Simulation summary

According to r2SCAN, rock-salt hafnium nitride in Fm-3m has a bulk modulus of 284 GPa. Measurements on HfN (Fm-3m) find a bulk modulus of 260 GPa. At the HSE06 level, La3Mn2Sb3O14 in R-3m shows a volume of 13.3 Å³ per atom. According to r2SCAN, a MnFeB3(131) slab in Cmcm has a work function of 4.88 eV. At the the RPA on formation and cohesion (on r2SCAN's orbitals) level, KLi2Sb in Pmmn shows a formation energy by the RPA of -0.684 eV per atom.